the (010) MgHgS2 surface (Pmc2_1) (14.0 Å film) was studied in HSE, where its mean NN distance equals 2.451 Å, its geometric slab thickness excluding atomic radii equals 11.98 Å and its shortest interatomic distance d_min equals 2.396 Å. the (11-20) Ti4AuAsN2 surface (P-6m2) (7.7 Å film) was studied in r²SCAN, where its mean NN distance equals 2.183 Å, its geometric slab thickness excluding atomic radii equals 6.967 Å and its shortest interatomic distance d_min equals 1.939 Å. the (311) L12 AuCu3 surface (5.6 Å film) was studied in r²SCAN, where its mean NN distance equals 2.522 Å, its geometric slab thickness excluding atomic radii equals 4.376 Å and its shortest interatomic distance d_min equals 2.469 Å. Within HSE, the (010) Na2CN2 surface (C2/m) (14.8 Å film) is found to have a mean NN distance of 1.693 Å, a geometric slab thickness excluding atomic radii of 12.51 Å and a shortest interatomic distance d_min of 1.229 Å. the (11-20) HfZrB4 surface (P6/mmm) (9.4 Å film) was studied in r²SCAN, where its mean NN distance equals 2.011 Å, its geometric slab thickness excluding atomic radii equals 8.061 Å and its shortest interatomic distance d_min equals 1.717 Å. Within r²SCAN, the (001) surface of V7W2Mo2 (C2/m) (17.1 Å film) is found to have a mean NN distance of 2.524 Å, a geometric slab thickness excluding atomic radii of 15.97 Å and a shortest interatomic distance d_min of 2.300 Å. the (100) YFeB surface (P4/nmm) (5.3 Å film) was studied in GGA-PBEsol, where its mean NN distance equals 2.186 Å, its geometric slab thickness excluding atomic radii equals 3.567 Å and its shortest interatomic distance d_min equals 1.899 Å. the (100) RhPt2Cu8 surface (C2/m) (12.7 Å film) was studied in r²SCAN, where its mean NN distance equals 2.524 Å, its geometric slab thickness excluding atomic radii equals 11.78 Å and its shortest interatomic distance d_min equals 2.490 Å. An atomically thin sheet of Zr2TiSe6 (P-31m) (1 layer) was studied in HSE06+D3, where its mean NN distance equals 2.595 Å, its out-of-plane distance between the outermost atoms equals 3.094 Å and its a equals 6.417 Å. the (001) MgHf5Ir6 surface (Immm) (19.6 Å film) was studied in r²SCAN, where its mean NN distance equals 2.747 Å, its geometric slab thickness excluding atomic radii equals 18.06 Å and its shortest interatomic distance d_min equals 2.620 Å. Within r²SCAN, the (10-11) AlB2-type HfB2 surface (P6/mmm) (6.4 Å film) is found to have a mean NN distance of 1.983 Å, a geometric slab thickness excluding atomic radii of 4.745 Å and a shortest interatomic distance d_min of 1.754 Å. Within r²SCAN, the (100) surface of YCuBC (P4/nmm) (3.5 Å film) is found to have a mean NN distance of 1.833 Å, a geometric slab thickness excluding atomic radii of 1.514 Å and a shortest interatomic distance d_min of 1.430 Å. A slab cut parallel to the (100) plane of Mn2AlSi (about 8 Å thick (on the ordered crystal's own axes), with In for the outermost Al) was studied in GGA-PBEsol, where its mean NN distance equals 2.488 Å, its out-of-plane distance between the outermost atoms equals 6.966 Å and its separation between a replacement atom and the closest atom in the rest of the thin film equals 2.707 Å. the (100) MgCuZn2Se4 surface (I-42m) (14.0 Å film) was studied in r²SCAN, where its mean NN distance equals 2.418 Å, its geometric slab thickness excluding atomic radii equals 14.41 Å and its shortest interatomic distance d_min equals 2.369 Å. Within r²SCAN, the (010) surface of NbTi5C6 (C2/m) (4.6 Å film) is found to have a mean NN distance of 2.131 Å, a geometric slab thickness excluding atomic radii of 3.086 Å and a shortest interatomic distance d_min of 2.090 Å. Within HSE, the (110) surface of Sr2OTe (Cmcm) (12.2 Å film) is found to have a mean NN distance of 2.527 Å, a geometric slab thickness excluding atomic radii of 11.34 Å and a shortest interatomic distance d_min of 2.217 Å.